crystal & symmetry & case & method & remark & substitution energy [eV] \\
\hline
Y4Au3Al & Pmm2 & Cd substituting for Au (site 1 of 3), 1 in 12 & OFR2 & doubtful: it includes the strain energy of another functional's geometry & 1.19 \\